Calculated properties

With HSE06 hybrid DFT, we obtain for a (001) slab of ScSbO₄ in #14 (film thickness 13.2 Å) a calculated minimum vertical band gap of 3.869 eV. With HSE06 hybrid DFT, we obtain for a (110) slab of Ba₅Sr₄Mg in #123 (film thickness 9.2 Å) (remark: doubtful: it includes the strain energy of another functional's geometry) a surface energy γ of 0.3 J m⁻². Calculations on Zr3TiTe12 in Cm with DFT-LDA yield a DOS near EF (about ±0.4 eV) of 0.345 states/eV per atom. With BEEF-vdW, we obtain for a (112̄0) slab of Pt₂NiAg in #166 (film thickness 8.2 Å) a work function φ of 5.0 eV. Calculations on the (11-20) surface of SrPt2Ge in P63/mmc (10.8 Å film) with r2SCAN+D3(BJ)-ATM yield a calculated band gap of 0.0 eV. Calculations on a (110) slab of Au₅CuBi₄ in #79 (film thickness 12.1 Å) with r2SCAN meta-GGA yield a surface energy γ of 0.4 J m⁻². Calculations on Ir₇Rh₂ in #162 with PET-MAD-S 1.6 (machine-learned potential) yield a cell volume per atom of 14 Å³ per atom. Calculations on the (001) surface of Rh2B in Pnnm (4.7 Å film) with DFT (PBEsol) yield a work function φ of 5.2 eV.